First-principles data

formula	system	functional	H-Br distance (forming bond) [Å]	H-Br Mayer bond order (forming bond)
the transition state of the gas-phase protolysis BBr3 + CH3SH → BBr2SCH3 + HBr	singlet path	ωB97X-D3(BJ)	1.67	0.51